| Compound | Symmetry | Method | Remark | Highest zone-center phonon frequency [cm-1] |
|---|---|---|---|---|
| Rb$_{2}$PI$_{5}$ | I4mm | HSE06 | without LO-TO splitting | 344 |
| Sr$_{2}$Au | Fm-3m | SevenNet-0 (machine-learned potential) | without LO-TO splitting | 106 |